Simulation summary

Mg3Si2Y3Zn in P-62m, #189; PET-OMat-S (machine-learned potential) (remark: without LO-TO splitting); highest zone-center phonon 295 cm⁻¹
RuZn2Zr3 in P4/mmm, #123; GGA-PBEsol (remark: without LO-TO splitting); highest zone-center phonon 226 cm⁻¹